Simulation summary

CsPbVO4 [P-1] by a learned potential, which relaxed it where DFT didn't -> average atomic volume at the MLIP-relaxed geometry 18.74 A^3/atom, formation energy after relaxation with a machine-learned potential only -2.080 eV/atom, energy relative to competing phases after MLIP-only relaxation 27 meV per atom